## tetragonal ZrCrH$_{8}$ (space group #82)
HSE06 hybrid DFT results
calculated E$_{g}$: 1.84 eV

## CmBO3 (space group Cmc21)
r2SCAN meta-GGA results
calculated E$_{g}$: 3.03 eV

## tetragonal SmGaGe (space group #109)
r2SCAN meta-GGA results
remark: 4f levels left out
calculated E$_{g}$: 0.00 eV

## tetragonal CsKCrI$_{4}$ (space group #131)
r2SCAN meta-GGA results
calculated E$_{g}$: 2.02 eV